Simulation summary

| formula | space group | system | theory | result |
|---|---|---|---|---|
| ordered Ge0.25Si0.75O2 | Cmmm | -1.5% biaxial strain in the (001) plane | rigid-ion Morse (force field) | strain energy 5.521 meV/atom; mean in-plane stress (negative in compression) -7.108 GPa |
| Sn3Ge5 | Pm | +0.5% biaxial strain in the (001) plane | PET-OMAD-S (machine-learned potential) | strain energy 0.423 meV/atom; mean in-plane stress (negative in compression) 0.484 GPa |
| ordered Sc0.8In0.2N | Immm | -1.6% biaxial strain in the (010) plane | PET-MAD-S 1.6 (machine-learned potential) | strain energy 8.097 meV/atom; mean in-plane stress (negative in compression) -7.343 GPa |
| Ge2Se3Sn4Te3 | P3m1 | +4.5% shear strain between [0001] and [11-20] | DFT-PBEsol | strain energy 6.539 meV/atom; shear stress σs 1.804 GPa |